Calculations on Ge on Hf's site near the interface of monoclinic HfO2(001) on amorphous SiO2 (d = 0.5 Å from interface 2 into the monoclinic HfO₂ layer, site with 7 O nearest neighbours) with r2SCAN meta-GGA (remark: one site in one model; involves a charge at which the stack's own anions bond to each other; the same calculation in HSE06 missed its lab check) yield a thermodynamic transition level ε(+2/0) referenced to the valence band maximum of monoclinic HfO₂ of 0.39 eV.